DFT results

At the DFT (LDA) level, the mercury tin selenide HgSnSe in Cmme ((001) biaxial strain, ε = +2%) (remark: doubtful) shows an energy relative to the unstrained cell of 8.105 meV/atom.
According to SevenNet-l3i5 (machine-learned potential), SnSe2O6 in P21/c ((100) biaxial strain, ε = +2.4%) has an energy relative to the unstrained cell of 2.354 meV/atom and a mean in-plane stress, positive in tension of 0.960 GPa.
According to DFT-PBEsol, the barium tungsten selenide BaWSe4 in I41/amd ((001) biaxial strain, ε = +2%) has an energy relative to the unstrained cell of 3.398 meV/atom and a mean in-plane stress, positive in tension of 0.724 GPa.
According to MACE-MPA-0 (machine-learned potential), stannite-type Cu2HgSnS4 ((001) biaxial strain, ε = +1.5%) has an energy relative to the unstrained cell of 1.689 meV/atom and a mean in-plane stress, positive in tension of 0.817 GPa.
According to PET-OMat-S (machine-learned potential), Sc3In3GaN7 in R3m (+0.5% biaxial strain in the (0001) plane) has an energy relative to the unstrained cell of 0.757 meV/atom and a mean in-plane stress, positive in tension of 2.024 GPa.
At the PET-MAD-S 1.6 (machine-learned potential) level, MgAg2SiSe4 in I-42m (under uniaxial strain of +3% in the [001] direction) shows an energy relative to the unstrained cell of 2.640 meV/atom and a uniaxial stress, positive in tension of 1.156 GPa.
According to DFT-r2SCAN, chalcopyrite-type CuPN2 (under uniaxial strain of -2.4% in the [001] direction) has an energy relative to the unstrained cell of 3.689 meV/atom and a uniaxial stress, positive in tension of -4.998 GPa.
According to r2SCAN+D3(BJ), Te2Se in P63mc (under uniaxial strain of +1% in the [1-100] direction) has an energy relative to the unstrained cell of 0.528 meV/atom and a uniaxial stress, positive in tension of 0.554 GPa.
According to r2SCAN+D3(BJ), α-Bi2SeO5 in Aem2 (-0.8% uniaxial strain along [001]) has an energy relative to the unstrained cell of 0.287 meV/atom and a uniaxial stress, positive in tension of -0.728 GPa.
At the DFT-r2SCAN level, Al4SiC4 in P63mc (+2.25% uniaxial strain along [11-20]) shows an energy relative to the unstrained cell of 5.744 meV/atom and a uniaxial stress, positive in tension of 7.194 GPa.
At the SOGGA level, Ca2AuBi in Fm-3m (-1.5% biaxial strain in the (001) plane) shows an energy relative to the unstrained cell of 4.050 meV/atom and a mean in-plane stress, positive in tension of -1.617 GPa.
At the optB88-vdW level, the gallium oxide Ga2O3 in R3m ((0001) biaxial strain, ε = -0.5%) shows an energy relative to the unstrained cell of 0.745 meV/atom and a mean in-plane stress, positive in tension of -2.207 GPa.
According to PET-OMat-S (machine-learned potential), the rubidium lithium iridium bromide Rb2LiIrBr6 in P-3m1 ((11-20) biaxial strain, ε = -2.4%) has an energy relative to the unstrained cell of 2.368 meV/atom and a mean in-plane stress, positive in tension of -0.513 GPa.
According to SevenNet-l3i5 (machine-learned potential), the indium gallium nitride InGa2N3 in P3m1 ((0001) biaxial strain, ε = -1.2%) has an energy relative to the unstrained cell of 3.894 meV/atom and a mean in-plane stress, positive in tension of -4.012 GPa.
According to SevenNet-l3i5 (machine-learned potential), B1 CaO ((111) biaxial strain, ε = +0.8%) has an energy relative to the unstrained cell of 1.218 meV/atom and a mean in-plane stress, positive in tension of 1.704 GPa.
At the DFT-PBEsol level, KNaTeBr6 in P312 (under uniaxial strain of -0.5% in the [11-20] direction) shows an energy relative to the unstrained cell of 0.021 meV/atom and a uniaxial stress, positive in tension of -0.038 GPa.